Simulation summary

crystal, symmetry, theory, distance to the next valence band of its spin [eV]
BaCo2(PO4)2, P-3, r2SCAN+U, 0.00
Na2Mn2Cl7, C2/m, r2SCAN+U+rVV10, 0.17